First-principles data

crystal; space group; case; theory; result
Ge1 Ru2 Zr1; P4/mmm; -; DFT-PBEsol; volume 15.0 Å^3/atom
ordered LuIn1.5Ga1.5N4; P3m1; in the Sc2In3Ga3N8 lattice; DFT-HSE06; theoretical min. direct gap 1.790 eV